DFT results

Compound, System, Method, Remark, Result
the reaction Al(N(CH3)2)Cl* → Al(N(CH3)2)* + Cl* on Al/Cu-terminated θ-CuAl2(101), -, RPBE//rev-vdW-DF2, -, transition-state energy relative to the adsorbed reactant 0.86 eV
reaction Ni(iPr-amd)2* → Ni(iPr-amd)* + iPr-amd* on Ni/Si-terminated NiSi(111) precovered with 3.9 CH3 per nm², "1.54 nm² cell, iPr-amd: N,N'-diisopropylacetamidinate", r2SCAN+rVV10//rev-vdW-DF2, "the same calculation in rev-vdW-DF2 missed its lab check on clean surfaces' barriers; an adsorbed state may be short-lived; the surface itself rearranges; the layer rearranges into a higher form than its reference, and a lower one may exist; a lower path may have been missed", transition-state energy relative to the adsorbed reactant 0.20 eV
cyclo[CCH₂CH₂CHCCHCH₂CH]_ads → cyclo[CCHCH₂CHCCHCH₂CH]_ads + H_ads at the platinum (111) surface, -, rev-vdW-DF2, this method missed its lab check, transition-state energy relative to the adsorbed reactant 0.78 eV
Zn(C₂H₅)₂* → Zn(C₂H₅)* + C₂H₅* elementary step on iridium (111) with 3.1 acac ligands per square nanometre, "1.61 nm² cell, acac: acetylacetonate", r2SCAN+rVV10//rev-vdW-DF2, "the same calculation in rev-vdW-DF2 missed its lab check on clean surfaces' barriers; it may split as it lands; the layer has a lower arrangement that the search missed; the layer rearranges into a higher form than its reference, and a lower one may exist; the search may have missed a lower arrangement of the layer; getting through the layer probably has a higher barrier", transition-state energy relative to the adsorbed reactant 0.11 eV
the reaction TiO(CH3CH(CH3)O)3* → TiO(CH3CH(CH3)O)2* + CH3CH(CH3)O* on N/Ti-terminated TiN(100), -, rev-vdW-DF2, this method missed its lab check, transition-state energy relative to the adsorbed reactant 1.43 eV
the reaction Co(acac)3* → Co(acac)2* + acac* on Co/Si-terminated CoSi2(110), acac: acetylacetonate, r2SCAN+rVV10//rev-vdW-DF2, the same calculation in rev-vdW-DF2 missed its lab check; DFT didn't follow the whole path, transition-state energy relative to the adsorbed reactant 0.64 eV; saddle-point energy with respect to the gaseous reactant -1.89 eV
reaction Rh(EtCp)(chd)* → Rh(cyclo[CH2CHCHCHCHCH])(EtCp)* + H* on Rh(111) precovered with 1.3 (EtCp) per nm², "1.57 nm² cell, chd: 1,3-cyclohexadiene", rev-vdW-DF2, this method missed its lab check on clean surfaces' barriers, "transition-state energy relative to the adsorbed reactant 0.73 eV; change in transition-state energy from the clean surface, with both energies relative to the gas 0.28 eV"
the reaction MoF5* → MoF4* + F* on Si-terminated tetragonal MoSi2(112) precovered with 6.5 Cl per nm², 1.24 nm² cell, rev-vdW-DF2, "this method missed its lab check on clean surfaces' barriers; the surface itself rearranges; the layer rearranges into a higher form than its reference, and a lower one may exist; may include a further rebuilding of the surface", transition-state energy relative to the adsorbed reactant 0.46 eV; saddle-point energy with respect to the gaseous reactant -0.74 eV
the reaction Al(CH3CH(CH2)CH3)(EtCp)* → Al(CH3CH(CH2)CH3)* + (EtCp)* on Al/Ru-terminated RuAl(110), -, optB88-vdW//rev-vdW-DF2, "the same calculation in rev-vdW-DF2 missed its lab check; an adsorbate's ring lies on the surface, and has nearly left its metal", transition-state energy relative to the adsorbed reactant 0.14 eV
reaction AlI3* → AlI2* + I* on Al-terminated γ-TiAl(110) precovered with 8.8 CH3 per nm², 1.37 nm² cell, RPBE//rev-vdW-DF2, "the surface itself rearranges; an adsorbed state may be short-lived; it may split as it lands; the layer has a lower arrangement that the search missed; the barrier may be too high, as the path starts above the reactants' lowest state; the saddle has no imaginary mode on a rigid slab; the search may have missed a lower arrangement of the layer; may include a further rebuilding of the surface; the layer is metastable; the reactant is unbound in this method, so this means little", transition-state energy relative to the adsorbed reactant 1.17 eV
"AlCl₂I* → AlCl₂* + I*, Al/Cu-terminated η2-CuAl(001), axes b < c < a", -, rev-vdW-DF2, this method missed its lab check, transition-state energy relative to the adsorbed reactant 0.36 eV; saddle-point energy with respect to the gaseous reactant -1.94 eV
MoOF₄* → MoOF₃* + F* on Mo(110) already carrying 23.2 × 10¹⁴ B adatoms/cm², 1.12 nm² cell, r2SCAN+rVV10//rev-vdW-DF2, the same calculation in rev-vdW-DF2 missed its lab check on clean surfaces' barriers; DFT didn't follow the whole path, transition-state energy relative to the adsorbed reactant 0.14 eV; saddle-point energy with respect to the gaseous reactant -0.64 eV